First-principles data

When Ca on Zr's site next to Ga on Zr's site in monoclinic ZrO2 [P21/c] is calculated with r2SCAN (remark: the host may rearrange around Ca_Zr–Ga_Zr(0); the host may rearrange around Ca_Zr(0)), the binding energy ((Ca_{Zr}-Ga_{Zr})[0] formed from Ca_{Zr}[0] + Ga_{Zr}[0], positive if bound) is 1.00 eV.

When a (103)-oriented surface of Y2Si2O7 [No. 11] (outermost layer Si (out of SiO2), subsurface half a plane of Y2O3, 2 O (out of SiO2) and SiO2, from the bulk band edges) is calculated with r2SCAN, the IP is 6.09 eV.

When migration of the magnesium vacancy in MgGeO3 ilmenite (ion charge: 2, path: the easiest) is calculated with HSE06 on a learned potential's paths, the migration barrier is 1.20 eV.

We ran r2SCAN on V_{Ga}–Te_{P} in zinc-blende GaP (remark: v_Ga can rearrange into a lower defect) and found that its binding energy ((Te_{P}-V_{Ga})[+] formed from Te_{P}[+] + V_{Ga}[0], positive if bound) is 0.97 eV, its binding energy ((Te_{P}-V_{Ga})[0] formed from Te_{P}[+] + V_{Ga}[-], positive if bound) is 1.33 eV, its binding energy ((Te_{P}-V_{Ga})[-] formed from Te_{P}[+] + V_{Ga}[2-], positive if bound) is 1.59 eV and its binding energy ((Te_{P}-V_{Ga})[2-] formed from Te_{P}[+] + V_{Ga}[3-], positive if bound) is 1.86 eV.

We ran r2SCAN+U on a random alloy of Ta2V0.25Fe0.75O6 [No. 136] and found that its mean separation between nearest-neighbor vanadium and oxygen atoms is 2.13 angstrom and its mean separation between nearest-neighbor iron and oxygen atoms is 2.14 angstrom.

We ran r2SCAN on the dilute point defect O_{C} in Ti2C [No. 227] and found that its enthalpy of solution at saturation is 0.38 eV and its change in volume on solute incorporation is -2.5 Å³ per solute atom.

We ran HSE06 on Be on C's site next to Ge on C's site in C [Fd-3m] and found that its transition level ε(0/-) measured from the VBM is 3.62 eV, its transition level ε(0/-) measured down from the CBM is 1.68 eV, its transition level ε(-/2-) measured from the VBM is 4.29 eV and its transition level ε(-/2-) measured down from the CBM is 1.01 eV.

When a (110)-oriented surface of α-MoSi2 [No. 139] (outermost layer MoSi2, subsurface MoSi2) is calculated with r2SCAN, the electron work function is 4.09 eV. Experimentally, MoSi2 (I4/mmm) has a work function of 4.73 eV.

When ordered MoTe1.5Se0.5 [No. 6] is calculated with r2SCAN+rVV10, the minimum Mo–Se interatomic distance is 2.50 angstrom and the minimum Mo–Te interatomic distance is 2.68 angstrom.

When ordered ZrTe0.5Se1.5 [No. 9] is calculated with r2SCAN+rVV10, the E_form is -1.43 eV/atom.

We ran r2SCAN on a (010)-oriented surface of BiV3O9 [No. 20] (outermost layer 2 O, subsurface 2 V) and found that its surface energy per unit area is 0.20 J/m^2.

We ran r2SCAN+rVV10 on RaPb2P2 [No. 166] and found that its exfoliation energy is 28.4 meV/Å^2, its exfoliation energy per atom is 90 meV atom⁻¹, its monolayer ionization energy is 4.13 eV and its E_vac − E_CBM (monolayer) is 3.00 eV.